First-principles data

At the r²SCAN+rVV10 level, orthorhombic CsGdMnS₃ (Cmcm) shows an electron mass (along c) of 1.6 m_e, an electron mass (along a) of 2.6 m_e and an electron mass (along b) of 19 m_e. According to r²SCAN, La12Y6Sc (R-3) has a volume of 36 Å³ per atom. At the r²SCAN level, MgFeGe (P4/nmm) shows an electrons per atom (filled shells, Fe 3d) of 6.8, a band centre from the Fermi level (filled shells, Fe 3d) of -2.72 eV, an electrons per atom (filled shells, Ge 4s) of 1.6, a band centre from the Fermi level (filled shells, Ge 4s) of -9.04 eV, an electrons per atom (filled shells, Ge 4p) of 3.9 and a band centre from the Fermi level (filled shells, Ge 4p) of -3.14 eV. According to r²SCAN, tetragonal CaZr₂Ir₂ (I4/mmm) (remark: metallic, and in good metals electrons carry most of the heat) has a bulk over shear modulus of 3.73, a longitudinal sound speed of 4.34 km/s, a transverse sound speed of 1.93 km/s, a mean sound speed of 2.18 km/s, a Debye temperature of 230 K and a minimum lattice thermal conductivity of 0.57 W/(m K). According to r²SCAN+U shifted to the HSE06 gap, orthorhombic LiTlCo₂F₈ (Cmmm) has a refractive index at 589 nm (along a) of 1.67, a refractive index at 589 nm (along b) of 1.61 and a refractive index at 589 nm (along c) of 1.68. According to r²SCAN, Ir-193 Mossbauer data on tetragonal Mg₅Rh₂Ir (I4/mmm) has an isomer shift against Ir metal (Ir) of -0.21 mm/s. At the r²SCAN+rVV10 level, monoclinic Li₃CeTh₂Te₆ (C2/m) shows a states at the Fermi level per eV per atom of its element (Ce 5d) of 1.06, a states at the Fermi level per eV per atom of its element (Ce 4f) of 2.08, a states at the Fermi level per eV per atom of its element (Th 6d) of 1.54, a states at the Fermi level per eV per atom of its element (Th 5f) of 0.36, a states at the Fermi level per eV per atom of its element (Te 5s) of 0.005 and a states at the Fermi level per eV per atom of its element (Te 5p) of 0.11. At the r²SCAN+U level, tetragonal Tl₂V₅O₁₃ (I4mm) shows a formation energy of -2.2 eV per atom. According to r²SCAN, tetragonal Ti₃TaNi₂ (P4/mmm) has a colour CIELAB (L*) of 76, a colour CIELAB (a*) of 4, a colour CIELAB (b*) of 1 and a colour CIELAB (C*) of 4. According to r²SCAN, ScHfAu6 (C2/m) has a mean Bader charge (Sc) of 1.73 e, a mean Bader charge (Hf) of 1.95 e and a mean Bader charge (Au) of -0.61 e. At the r²SCAN level, orthorhombic EuAl₃AmO₇ (Cmm2) shows a states at the Fermi level per eV per atom of its element (Eu 5d) of 0.039, a states at the Fermi level per eV per atom of its element (Eu 4f) of 4.77, a states at the Fermi level per eV per atom of its element (Al 3p) of 0.007, a states at the Fermi level per eV per atom of its element (Am 6d) of 0.062, a states at the Fermi level per eV per atom of its element (Am 5f) of 4.38 and a states at the Fermi level per eV per atom of its element (O 2p) of 0.045. According to HSE, monoclinic Sr₅Ge₂N₆ (C2/c) has a computed band gap of 2.5 eV. At the r²SCAN level, monoclinic Li₂Yb₅O₄(BO₃)₃ (P2₁/m) shows a formation energy of -3.1 eV per atom. According to r²SCAN+rVV10 shifted to the HSE06 gap, C6H7N5O4S (P-1) has a refractive index at long wavelengths of 1.73, an electronic permittivity of 2.98, a refractive index at 589 nm of 1.76, a birefringence at long wavelengths of 0.382, a birefringence at 589 nm of 0.426 and a Abbe number of 27. At the r²SCAN+rVV10 level, orthorhombic MnSn₃Te₄ (Cmmm) shows a states at the Fermi level of 0.005 per eV per atom. At the r²SCAN+rVV10 level, monoclinic C₂H₄Ba₂F₂O₆S₂ (P2₁/c) shows a field gradient Vzz (Ba) of 11.6 ×10²¹ V/m², a field gradient's asymmetry (Ba) of 0.31, a quadrupole coupling size (Ba) of 66.4 MHz, a highest NQR line (Ba) of 33.7 MHz, a field gradient Vzz (C) of 1.90 ×10²¹ V/m² and a field gradient's asymmetry (C) of 0.76. According to r²SCAN, Mg2TiFeRh4 (P4/mmm) has an absorption of a small sphere in water (400 to 700 nm) of 11 μm²/μm³ and an absorption of a small sphere in water (700 to 1350 nm) of 4.0 μm²/μm³. At the r²SCAN+rVV10 level, tetragonal AgGaI₄ (I-4) shows a formation energy of -0.5 eV per atom. According to r²SCAN, rhombohedral Zr₃NbN₄ (R-3m) has a states at the Fermi level per eV per atom of its element (Zr 4d) of 0.48, a states at the Fermi level per eV per atom of its element (Nb 4d) of 0.74 and a states at the Fermi level per eV per atom of its element (N 2p) of 0.12. According to r²SCAN+rVV10, orthorhombic BaSbI (Cmcm) has an interband ε2 (3 eV) of 2.3 and an interband ε2 (5 eV) of 4.6. At the r²SCAN level, Yb2OS2 (P21/c) shows a volume of 19 Å³ per atom. At the r²SCAN level, tetragonal Li₆MoN₄ (P4₂/nmc) shows a gap slope with pressure of 25.5 meV/GPa, a computed gap slope with log volume of -2.26 eV, a computed least direct gap slope with log volume of -2.21 eV and a hydrostatic bulk modulus of 88.8 GPa. At the r²SCAN level, HfZrPd (P4/nmm) shows a permittivity at 633 nm (ε1) of -5.3 and a permittivity at 633 nm (ε2) of 30. At the r²SCAN+U+rVV10 level, K2MoCl6 (C2/m) shows a net magnetic moment of 0.0 μB per atom. At the r²SCAN level, triclinic CaAg₄F₆ (P1) shows an electrons per atom (filled shells, Ag 4d) of 9.9, a band centre from the valence band top (filled shells, Ag 4d) of -1.33 eV, an electrons per atom (filled shells, F 2p) of 5.7 and a band centre from the valence band top (filled shells, F 2p) of -3.50 eV. According to r²SCAN+rVV10, rhombohedral Cs₃Tl₃GeBr₈ (R-3m) has a hole mass (in the ab plane) of 12 m_e and a hole mass (along c) of 11 m_e. According to r²SCAN, monoclinic Li₄Cd (C2/m) has a resistivity times mean free path along worst axis of 11.2 ×10⁻¹⁶ Ω m². According to r²SCAN, monoclinic Ba₃Ga₂Si₄ (C2/m) has a bulk modulus of 54 GPa. According to HSE, tetragonal LaTe₂ (P4/nmm) has a computed band gap of 0.0 eV. According to r²SCAN+rVV10, trigonal Cs₂Ga₆Ge₃Te₁₄ (P-3m1) has an electrons per atom (filled shells, Cs 5p) of 6.0, a band centre from the valence band top (filled shells, Cs 5p) of -8.58 eV, an electrons per atom (filled shells, Ga 4s) of 1.1, a band centre from the valence band top (filled shells, Ga 4s) of -7.01 eV, an electrons per atom (filled shells, Ga 4p) of 1.9 and an electrons per atom (filled shells, Ge 4s) of 1.6. At the r²SCAN+U shifted to the HSE06 gap level, Rb2CaFeF6 (I4/mmm) shows an onset of direct absorption at 1 per μm of 6.72 eV, a computed onset above band gap of 2.76 eV, an onset of direct absorption at 10 per μm of 8.51 eV, a direct absorption at 589 nm of 0.00 per μm and an efficiency of an ideal solar cell 0.5 μm thick by direct absorption of 0.0 %. According to r²SCAN+rVV10, orthorhombic RbZnAuSe₂ (Cmme) has a computed band gap of 1.9 eV.